formula	symmetry	system	functional	change of the cell's net moment with one He atom added [μB]
Na3MnO4	Pmn21	interstitial He	DFT (r2SCAN)	0.00
Hf5Ge3	P63/mcm	interstitial He	DFT (r2SCAN)	0.00
Zr3Zn3O	Fd-3m	interstitial He	DFT (r2SCAN)	-1.4
Rh-Hf-In compound Rh$_2$HfIn	I4/mmm	He interstitial ($\mathrm{He_{i}}$)	DFT (r2SCAN)	0.00
Na3VO4	I-42m	interstitial He	DFT (r2SCAN)	0.00